Computed values

[r2SCAN+rVV10] Cu3AsS3 [R3c, no. 161]: compression modulus = 51 GPa
[r2SCAN] W2Be2C3 [P63/mmc, no. 194]: compression modulus = 326 GPa
[r2SCAN, harmonic] thallium monoselenide [I4/mmm, no. 139]: lowest Γ-point optical phonon frequency (r2SCAN, negative if imaginary) = 30 cm^-1, frequency of the top phonon branch at Γ at the r2SCAN level, ignoring LO-TO splitting = 107 cm^-1, r2SCAN minimum phonon frequency ω_min over cell-doubling modes (< 0 if imaginary) = 24 cm^-1, wavenumber of the largest imaginary mode at the r²SCAN level (written as negative, 0 if absent) = 0 cm^-1, highest phonon frequency calculated with r2SCAN = 140 cm^-1, average phonon frequency (r2SCAN) = 76 cm^-1
[phonons at Γ and the response to a field (r2SCAN+rVV10)] Te8S [C2, no. 5], temperature: 900, bands: hse06, carriers: electrons, doping: 19: zero-frequency dielectric constant ε(0) given to AMSET = 32.6, effective polar optical phonon energy ħω_po = 13 meV
[Meep, on r2SCAN+rVV10 with the gap of HSE06] LiCdSb [F-43m, no. 216]: wire-grid polarizer extinction ratio at 365 nm = 37.2 dB, transmission of the wire grid at 365 nm = 60 %
[r2SCAN] Ag3TaS4 [P-43m, no. 215]: computed band gap = 2.05 eV
[r2SCAN] BeMoTe [Cmcm, no. 63]: atomic volume = 17.7 Å³/atom
[Boltzmann transport at a constant relaxation time (r2SCAN's bands fitted to HSE06's, with spin-orbit coupling)] ThZr6Ni7In3PbBi3 [R3, no. 146], temperature: 900, bands: hse06: intrinsic (undoped) thermoelectric power at 900 K = -174 uV/K
[r2SCAN] Ag2PtO3 [Cm], temperature: 300: r2SCAN Boltzmann-transport lattice thermal conductivity κl along the best-conducting direction at 300 K = 3.50 W/(m K), average lattice thermal conductivity κL at 300 K without isotope scattering (Boltzmann transport equation, r2SCAN) = 2.92 W/(m K), four-phonon scattering fraction for heat-carrying modes at 300 K from the Boltzmann transport equation with r2SCAN = 16.8 %, phonon mean free path at which the normalized cumulative κL reaches 0.5 (BTE with r2SCAN, T = 300 K) = 8.7 nm, lattice contribution to the thermal conductivity along a at 300 K (Boltzmann transport, r2SCAN functional) = 2.80 W/(m K), BTE-calculated b-direction phonon thermal conductivity κph at 300 K in r2SCAN = 2.41 W/(m K)
[r2SCAN+rVV10] KB3S5 [P1, no. 1]: ΔE vs. competing phases = -10 meV per atom
[r2SCAN] Ta2CrCo20B6 [Fm-3m, no. 225]: ΔHf = -0.20 eV atom⁻¹
[r2SCAN] Y2Tc3Si [P63/mmc, no. 194], spin-orbit: if heavy: logarithmic average phonon frequency ω_log in r2SCAN, including any spin-orbit correction = 15.6 meV, London magnetic penetration depth of the defect-free crystal (r2SCAN plus any SOC correction) = 59 nm, intrinsic coherence length ξ0 (r²SCAN, SOC-corrected where applicable) = 288 nm, superconducting gap variation across the Fermi surface (r2SCAN, SOC-corrected where applicable) = 59 %, λep⟨(ħω)²⟩ in r²SCAN, including any correction for spin–orbit coupling = 175 meV², Bc(0 K) = 15 mT
[r2SCAN] ReTcB4 [Pmma], (001) surface: surface energy σ = 3.11 J m-2
[r2SCAN, at 300 K with vibrations] Mg3HfNi8Ga4 [Pm-3m, no. 221]: r2SCAN volume at 300 K including vibrational effects = 13.06 Å³/atom
[Boltzmann equation in r2SCAN+D4] molybdenum dioxide [P63/mmc, no. 194], temperature: 300: direction-averaged lattice thermal conductivity κL at 300 K from dispersion-corrected r2SCAN = 143.5 W/(m K), worst-direction phonon thermal conductivity kph at 300 K (Boltzmann transport, r2SCAN) = 3.01 W/(m K), κph anisotropy ratio (max/min, 300 K, r2SCAN-BTE) = 70.94, average frequency-normalised phonon linewidth at 300 K (Boltzmann transport, r2SCAN) = 0.37 %, fraction of the phonon thermal conductivity carried by interband tunneling at 300 K (r2SCAN BTE) = 0.03 %
[HSE06+D3] RbCuCdTe2 [Pnma, no. 62]: computed direct band gap = 1.43 eV, bandgap calculated with spin–orbit coupling (SOC) = 1.28 eV, density = 6.16 g cm⁻³, ΔE vs. competing phases = 13 meV per atom
[r2SCAN] Ag3Ge5As6 [I-43m]: density = 6.12 g cm⁻³, ΔE vs. competing phases = 20 meV per atom, cohesive energy = 3.26 eV atom⁻¹
[r2SCAN+rVV10] NaBaP [P-62m]: computed band gap = 1.21 eV
[r2SCAN] lithium metaborate [P21/c, no. 14]: density = 2.24 g cm⁻³, ΔE vs. competing phases = 16 meV per atom, cohesive energy = 5.91 eV atom⁻¹ [experimental value: density 2.18 g/cm³]
[PBEsol] Ag4CdSn [Amm2, no. 38]: ΔHf = -0.05 eV atom⁻¹
[Boltzmann equation in r2SCAN] ScAl4N5 [R3m, no. 160], temperature: 300, grain: 20: directionally averaged lattice thermal conductivity κL at 300 K from the r2SCAN phonon BTE = 99.38 W/(m K), worst-direction phonon thermal conductivity kph at 300 K (Boltzmann transport, r2SCAN) = 38.00 W/(m K), κph anisotropy ratio (max/min, 300 K, r2SCAN-BTE) = 3.42, average frequency-normalised phonon linewidth at 300 K (Boltzmann transport, r2SCAN) = 0.30 %, fraction of the phonon thermal conductivity carried by interband tunneling at 300 K (r2SCAN BTE) = 0.00 %, r²SCAN κl,avg at T = 300 K and grain size d = 20 nm = 22.8 W/(m K)
[r2SCAN] strontium lanthanum aluminate [P21/c, no. 14], temperature: 300: r2SCAN Boltzmann-transport lattice thermal conductivity κl along the best-conducting direction at 300 K = 2.94 W/(m K), average lattice thermal conductivity κL at 300 K without isotope scattering (Boltzmann transport equation, r2SCAN) = 2.53 W/(m K), four-phonon scattering fraction for heat-carrying modes at 300 K from the Boltzmann transport equation with r2SCAN = 6.6 %, phonon mean free path at which the normalized cumulative κL reaches 0.5 (BTE with r2SCAN, T = 300 K) = 22.1 nm, lattice contribution to the thermal conductivity along a at 300 K (Boltzmann transport, r2SCAN functional) = 2.33 W/(m K), BTE-calculated b-direction phonon thermal conductivity κph at 300 K in r2SCAN = 2.94 W/(m K) [experimental value: SrLaAlO4 (I4/mmm): thermal conductivity 6.1 W/(m K) (single crystal, Yb-doped laser crystal)]
[r2SCAN+rVV10] LiPo4Te3 [Pbam]: density = 7.62 g cm⁻³, ΔE vs. competing phases = 27 meV per atom, cohesive energy = 2.55 eV atom⁻¹, electronic density of states at the Fermi level N(EF) = 0.31 per eV per atom
[r2SCAN] YNiAl4Si2 [R-3m]: density = 3.58 g cm⁻³, ΔE vs. competing phases = -18 meV per atom, cohesive energy = 4.56 eV atom⁻¹, electronic density of states at the Fermi level N(EF) = 0.19 per eV per atom